We ran PBEsol on CsFeF6 (R-3m) and found that its c33 is 34.02 GPa, its c44 is 2.87 GPa, its maximum spin magnetic moment on a single atom is 2.302 μ_B, its longitudinal sound speed in the polycrystalline material is 2.513 km s⁻¹, its isotropic aggregate VS is 1.271 km s⁻¹ and its elastic Debye temperature θD is 165.0 K.

We ran HSE06 on La2Au6Tl intermetallic (P-3m1) and found that its formation energy is -0.57 eV/atom.

We ran HSE06 on CdCo2AsP (I4mm) (remark: doubtful) and found that its formation energy is -0.08 eV/atom.

When PbCd4Se5 (lead cadmium selenide) (Imm2) (-4.5% uniaxial strain along [001], other dimensions held) is calculated with HSE06, the mean nearest-neighbour distance is 2.651 Å, the min. Se–1NN distance is 2.620 Å and the first-shell Se bond distance (max.) is 2.941 Å.

We ran r2SCAN on Co3Cu3Al2 intermetallic (Amm2) and found that its average DOS within approximately ±0.2 eV of the Fermi level is 0.645 states/eV per atom, its spin polarization P close to the Fermi level is -53.95 % and its maximum spin magnetic moment on a single atom is 1.549 μ_B.

When Ba2TiOS3 (Immm) is calculated with PBEsol, the formation energy is -2.18 eV/atom.

When Ga2GeS5 (Cmcm) is calculated with r2SCAN, the formation energy is -0.38 eV/atom.

We ran LDA on HfPd6Al intermetallic (Amm2) (remark: doubtful: it includes the strain energy of another functional's geometry) and found that its formation energy is -0.80 eV/atom.